gaseous La(iPr-fmd)2⁻, singlet, anion of: bis(N,N'-diisopropylformamidinato)lanthanum
functional: ωB97M-V//ωB97X-D3(BJ)
singlet–triplet electronic energy gap (ET − ES): 0.54 eV